When a Zn atom (bonded to 4 O at 1.95 to 2.00 Å) in amorphous InGaZnO4 of low density (5.24 g/cm³) (defect-free, quenched sample 2) is calculated with HSE06 on r2SCAN geometries (remark: such values missed their lab check; a learned potential made the glass), the quadrupole coupling C_Q of ⁶⁷Zn is -9.2 MHz.